Simulation summary

Calculations on the reaction HF(g) → HF(surface, split or whole) on α-cristobalite SiO$_2$(101) in reconstructed form, with surface NH$_2$, after adsorption of 0.6 HF per nm² (1.63 nm² surface cell) with rev-vdW-DF2//r²SCAN+rVV10 (remark: not checked against measurements; the surface is metastable, as it has a lower form) yield a coverage-averaged reaction energy, 0 → this coverage of -1.08 eV.

Calculations on the reaction CH3* + H* → CH4(g) (recombinative desorption) at two top atoms that face each other across a trough (Ge-CH3 and Sn-H) on otherwise H-terminated Ge(110) (1.36 nm² surface cell) with HSE06-D3(BJ)//r²SCAN+rVV10 with a ωB97M-V cluster correction (remark: r2SCAN+rVV10 missed its lab check on barriers) yield a reaction barrier referenced to the starting point of the path of 2.55 eV and a reverse barrier from the adsorbed products of 1.39 eV.

Calculations on the gas-phase dissociative ionization e⁻ + Ni(NMe2)2 → Ni(NMe2) + NMe2⁺ (rearranged) + 2 e⁻ with r²SCAN-D4//ωB97X-D3(BJ) (remark: not checked against measurements; a ground state's spin is unsure) yield a thermochemical threshold at 0 K of 8.91 eV.

With HSE06, we obtain for ruthenium substituting for aluminum in α-Al$_2$O$_3$ [R$\bar{3}$c] (charge +1, spin 1, about C1 symmetry, nucleus: Al with 6 O at 1.83 to 2.02 Å, 2.85 Å from the atom with the most spin) a ²⁷Al nuclear quadrupole coupling constant (NQCC) of -2.73 MHz, a quadrupolar asymmetry parameter η$_Q$ of 0.21, a Voronoi spin population of the atom of 0.003 electrons, a PAW-sphere s spin population of the atom of 0.002 electrons and a p contribution to the site's PAW-sphere spin magnetisation of 0.001 electrons.

With RPBE//rev-vdW-DF2, we obtain for the reaction HN(CH3)2* → N(CH3)2* + H* on Ni/Si-terminated NiSi(010) (axes b < a < c) an activation energy (E$_a$) relative to the adsorbed reactant state of 0.69 eV and a saddle-point energy with respect to the gaseous reactant of 0.14 eV.

Calculations on nitrogen adatom on the clean TaC (100) surface (adsorbate density 0.78 nm^-2) with r²SCAN+rVV10 yield an adsorption-induced deformation energy of the surface of 0.91 eV, an adsorbate-slab interaction energy, excluding deformation energies of -6.04 eV, a nonlocal dispersion contribution to the adsorption energy of -0.09 eV, a ΔZPE_ads of 0.11 eV and a highest normal-mode wavenumber of the adsorbate in the harmonic approximation of 1231 cm^-1.

Calculations on the reaction Al-O + H2 → Al-H + H-O of one molecule with one Al-O bond in LaAlO$_3$ (amorphous) (at one 1.76 Å bond picked for a low transition state, with the attacked Al bonded to 4 O, and the leaving O to 1 Al and 3 La at angles of 84°, 123° and 131° to the bond, in the product) with r²SCAN+rVV10 (remark: a learned potential made the glass; other bonds change too; the attacked bond doesn't fully break) yield a distance between the attacked Al and the leaving O of 1.86 Å, a distance between the attacked Al and the attacking H of the molecule of 1.85 Å, an internuclear distance r between the attacking and transferred H atoms of the molecule of 2.64 Å and an internuclear distance r from the migrating H to the leaving-group O of 1.01 Å.

Calculations on an O atom (bonded to 4 Ga; to 3 Ga without the defect; 3.19 Å from the defect) at an O vacancy holding one H (charge -1; as H on metal; the missing O was bonded to 2 Ga; nearest metals Ga at 1.4 Å, Ga at 1.7 Å, Ga at 2.6 Å, In at 2.9 Å and In at 3.5 Å) in amorphous oxide of In and Ga in the atomic ratio 1:2 with r2SCAN (remark: such values missed their lab check; a learned potential made the glass; metals trap two of the electrons, and in HSE06 such forms are almost never as stable as charge +1) yield a nuclear quadrupole coupling constant C_Q of ¹⁷O of -3.84 MHz and a η$_Q$ of 0.28.

Calculations on the band of the antisymmetric Al-N stretch of NH bonded to three Al (one mode per cell) at the reacting site after the step O-H* + HfCl4 → O-HfCl3* + HCl on AlN(10-10), with one OH on each top Al and one H on each top N (0.9 nm² cell) with PBEsol (remark: the product may have lower forms) yield a harmonic normal-mode frequency of 665 cm^-1.

With ωB97X-D3(BJ), we obtain for the post-reaction complex for the gas-phase ligand metathesis RuCl4 + AlI3 → RuCl3I + AlClI2 (spin singlet) (remark: spin-contaminated) a Ru–Cl distance (bond broken in the reaction) of 2.47 Å, a Ru–Cl Mayer BO (bond cleaved in the reaction) of 0.55, an Al–I distance (bond broken in the reaction) of 4.07 Å, an Al–I Mayer BO (bond cleaved in the reaction) of 0.00, a d(Ru–I) for the bond formed by the reaction of 2.45 Å and a bond order (Mayer) of the Ru–I bond formed on going from reactants to products of 1.43.

With TASK, we obtain for C on Ga's site near the interface of Si3N4 on the polar faces of GaN (5.7 Å into the GaN from interface 1, the Ga face, (0001), of GaN against Si3N4) (remark: one site in one model; the same calculation in HSE06 missed its lab check) an ε(+1/0) − E$_{VBM}$, GaN of 2.71 eV.

With detailed balance with unit sticking on rev-vdW-DF2, we obtain for adsorbed SiHBr$_3$ on Si-terminated Mo$_5$Si$_3$(110) (remark: this method missed its lab check on binding energies) a base-10 logarithm of the desorption rate constant in s⁻¹ at 200 °C of 11.4, a base-10 logarithm of the desorption rate constant in s⁻¹ at 300 °C of 12.3 and a base-10 logarithm of the desorption rate constant in s⁻¹ at 400 °C of 12.8.

With harmonic transition-state theory on r²SCAN+rVV10//rev-vdW-DF2, we obtain for the reaction HCOOH* → HCO* + OH* on Ru(10-15) precovered with 1.8 PhEt per nm² (1.69 nm² cell, PhEt: ethylbenzene) (remark: the same calculation in rev-vdW-DF2 missed its lab check on clean surfaces' barriers; any barrier to entering the layer is left out) a log10 of the unblocked reaction probability per gas-surface encounter at 300 °C (no blocking by the layer) of 0.0.

With r²SCAN ΔSCF on r²SCAN+rVV10 geometries, we obtain for an O atom (in O3Ru; bonded to Ru, and to P of the surface) of reacted RuO4 (split into O3Ru (on In and P) and O (on In and P)) on clean InP(110) (0.68 nm⁻² coverage) (remark: not checked against measurements; other products may be lower) an O 1s core-electron binding energy shift (ΔCEBE) relative to O bound to Ru in an isolated RuO$_4$ molecule of -3.21 eV, an O 1s BE shift, initial-state part (reference: O bonded to Ru in gas-phase RuO$_4$) of -1.78 eV and a core-hole screening part of the O 1s CLS relative to O bonded to Ru in an isolated RuO$_4$ molecule of -1.43 eV.

Calculations on substitutional Nb on the Pd site in amorphous Pd$_{80}$Si$_{20}$ (average over sites) with PBEsol on r²SCAN geometries (remark: not checked against measurements; a learned potential made the glass; other atoms move most in some hops; some hops end in hardly any well; sites were chosen for an easy hop of the host's atom) yield a migration energy for exchange with a neighbouring Pd vacancy of 0.40 eV.

Calculations on a sulfur–vacancy defect pair (S$_{\mathrm{O}}$–v$_{\mathrm{O}}$) in m-HfO$_2$ (3-fold Hf-coordinated O site (mean distance 2.08 Å) and 3-fold Hf-coordinated O site (mean distance 2.08 Å), total magnetic moment 1 μB for q = +1 and 0 μB for q = 0, metastable configuration for q = 0) with HSE06 (remark: the host also self-traps holes; such energies were too low in their lab check) yield a vertical transition energy for radiative hole capture, initial charge state 0 of 3.54 eV and a vertical absorption energy for exciting a valence band electron to the defect at charge +1 of 5.33 eV.

Calculations on Nb on Si's site in 4H-SiC [P63mc] (4H polytype, charge 0, spin 1/2, on the quasi-cubic site of Si, about C1 symmetry, nucleus: C with 3 Si at 1.86 to 1.87 Å and 1 Nb at 2.12 Å, 2.12 Å from the atom with the most spin) with HSE06 (remark: not fully relaxed) yield a smallest-magnitude principal value of the ¹³C hyperfine tensor of -12.3 MHz, a principal ¹³C hyperfine coupling constant of intermediate magnitude of -15.1 MHz, a principal ¹³C hyperfine coupling constant of largest magnitude of -16.9 MHz and a core-polarization contribution to the ¹³C isotropic hyperfine coupling constant of 0.98 MHz.

With LC-ωPBE-D3(BJ)/SMD//B3LYP-D4, we obtain for aqueous-phase silicon–oxygen bond scission by H$_3$PO$_4$ in silicon oxynitride modeled as the SiF$_3$-OSi(NH$_2$)$_3$ cluster (3 extra explicit H2O, [etchant] = 1 M, associative pathway) (remark: this method missed its lab check; the change with temperature is unreliable) a log10 of the per-bond transition state theory rate in s⁻¹ at 80 °C in 1 M etchant of 8.8 and a log10 of the per-bond transition state theory rate in s⁻¹ at 160 °C in 1 M etchant of 9.4.

Calculations on the reaction Si-O + H2 → Si-H + H-O of one molecule with one Si-O bond in amorphous ZrSiO4 (at one 1.64 Å bond picked as typical, with the attacked Si bonded to 4 O, and the leaving O to 2 Si at an angle of 120° to the bond) with rev-vdW-DF2 on r²SCAN+rVV10 geometries (remark: not checked against measurements; a learned potential made the glass; the search is unsure in glasses with a metal) yield a reactant complex energy with respect to the isolated molecule and the empty glass of 0.11 eV.

Calculations on an ordered monolayer of the phosphonic acid C7H9O3P (R-PO(OH)2 → RPO3H* + ½ H2, R = benzyl) on bare Ta(110) (5.21 molecules per nm², 2 per cell) with rev-vdW-DF2 (remark: this kind of calculation missed its lab check) yield a monolayer height, measured from the uncoated surface's highest atom to the molecules' highest atom with H omitted of 8.4 Å.

Calculations on polar orthorhombic (Pca21) ZrO$_2$ with Ca on 6.25% of the cation sites and Ta on 12.5% of the cation sites (stress-free, Zr$_{26}$Ta$_4$Ca$_2$O$_{64}$ SQS supercell, one configuration) with PBEsol (remark: not checked against measurements) yield a lattice parameter a of 5.252 Å, a unit-cell edge b of 5.043 Å and a lattice constant c of 5.084 Å.

With one-shot HSE06 on r²SCAN+rVV10 orbitals and geometries, we obtain for an unsupported 5-cation-layer slab model of the (111) surface of cubic fluorite CeO$_2$ (Fm-3m) (bare slab subjected to a biaxial strain of +2%) (remark: this method missed its lab check; the k-mesh can miss a band edge) an ionization energy from the bulk VBM averaged over both surfaces of 7.05 eV.

With r²SCAN molecular dynamics, we obtain for the recoil ejection of TiO from the surface of bare TiN(100) + 8.4 O/nm² (outward-normal kick to the whole TiO group incl. shared ligands, 1 Ti-N, 3 Ti-O and 1 O-Ti bonds to the surface, Ti 0.25 Å below the highest atom, 0.71 nm² cell, 0 K, one trajectory, 16.47 eV recoil) a normal translational energy of TiO at t = 7.77 fs of 14.49 eV, a normal translational energy of TiO at t = 16.13 fs of 11.45 eV, a normal translational energy of TiO at t = 25.46 fs of 8.67 eV, a normal translational energy of TiO at t = 34.53 fs of 6.63 eV, a normal translational energy of TiO at t = 47.79 fs of 4.57 eV and a normal translational energy of TiO at t = 62.43 fs of 3.13 eV.

With DD-PBE0 on r²SCAN geometries, we obtain for one Mn interstitial in carbon-doped oxide (SiCOH) with one in four bridges being CH$_2$ (charge state +1, E$_F$ at midgap, averaged over the lowest-energy site of each cell) (remark: not checked against measurements; the glass is a bond-switching model) an E$_{sol}$ (ref. free Mn atom) of -0.74 eV.